compound, symmetry, case, functional, remark, work function φ [eV]
Hf3Zr2S6Te4, Cm, "sheet, 1 layer", rVV10, doubtful, 5.08